Formula & Space group & Case & Functional & Remark & Substitution energy [eV] \\
\hline
HfTi$_2$VO$_8$ & #35 & Cr$_\text{Ti}$ (site 2 of 2), 1 in 4 & GGA-PBEsol & - & 3.11 \\
rocksalt titanium(III) nitride & #225 & O$_\text{N}$, 1 in 16 & GGA-PBE & doubtful: it includes the strain energy of another functional's geometry & -1.71 \\
In$_4$SeS$_3$ & #6 & N$_\text{Se}$, 1 in 4 & GGA-PBEsol & doubtful: it relaxed to a cell whose proportions differ from the given one's by over 8% & 2.70 \\
TaWMoN$_3$ & #156 & Bi$_\text{Ta}$, 1 in 4 & GGA-PBEsol & - & 6.33 \\
TiTaSi$_2$ & #71 & Nb$_\text{Ti}$, 1 in 8 & MACE-MPA-0 (machine-learned potential) & - & 0.44 \\
Pd$_2$Ge & #157 & Si$_\text{Ge}$ (site 1 of 2), 1 in 9 & GGA-PBEsol & - & -0.45 \\
Sn2CSi & P-4m2 & Bi substituting for Sn, 1 in 16 & r²SCAN & - & 1.15 \\
Al2AsP & P-4m2 & Ge substituting for Al, 1 in 16 & GGA-PBE & - & 1.89 \\
TiWCS & P-6m2 & Mo substituting for W, 1 in 8 & GGA-PBE & doubtful: it includes the strain energy of another functional's geometry & -0.50 \\
Sc6FeSb2 & P-62m & Pb substituting for Sb, 1 in 6 & PET-OMAD-S (machine-learned potential) & - & 1.18 \\
majindeite (Mg$_2$Mo$_3$O$_8$) & - & P$_\text{O}$ (next to 1 Mg and 3 Mo), 1 in 16 & RPBE & doubtful: it includes the strain energy of another functional's geometry & 4.43 \\
MoAl$_5$ & #2 & Cd$_\text{Al}$ (next to 9 Al and 3 Mo), 1 in 30 & GGA-PBE & - & 0.90 \\
WMoS2Se2 & P-6m2 & Te substituting for Se, 1 in 8 & rev-vdW-DF2 & - & 0.95 \\
W$_2$Mo$_2$SeTe$_7$ & #6 & Bi$_\text{Te}$ (site 5 of 7), 1 in 14 & rVV10 & - & 0.97 \\
CdHg$_3$Se$_2$Te$_2$ & #35 & Bi$_\text{Te}$, 1 in 8 & GGA-PBE & doubtful & 1.26 \\
ScZnAlO$_4$ & #160 & Cu$_\text{Zn}$, under -3% of biaxial strain in the (0001) plane (on the ordered crystal's own axes), 1 in 4 & r²SCAN & - & 2.62 \\
HfZr$_3$O$_8$ & #121 & Y$_\text{Zr}$ (site 1 of 2), 1 in 12 & GGA-PBEsol & - & 2.28 \\
Na2CoSnO4 & C2/m & Al substituting for Co, 1 in 4 & GGA-PBE & - & -4.28 \\
TiPtS$_2$Se$_2$ & #164 & P$_\text{S}$, 1 in 8 & rev-vdW-DF2 & - & 1.64 \\
LiAg$_2$ & #164 & In$_\text{Ag}$, 1 in 18 & PET-OMat-S (machine-learned potential) & - & -0.26 \\
ScZnInO$_4$ & #160 & Sn$_\text{In}$, 1 in 4 & PET-OMat-S+D3(BJ) (machine-learned potential) & - & 0.50 \\
In2Ga2As3Sb & R3m & Hg substituting for Ga (site 2 of 2), 1 in 8 & GGA-PBE & doubtful: it includes the strain energy of another functional's geometry & 1.00 \\
trigonal Te & P3221 & P substituting for Te, 1 in 27 & PBE+D3(BJ) & doubtful & 0.73 \\
Li2PdIn & F-43m & Ga substituting for In, 1 in 8 & vdW-DF-C09 & doubtful: it includes the strain energy of another functional's geometry & -0.17 \\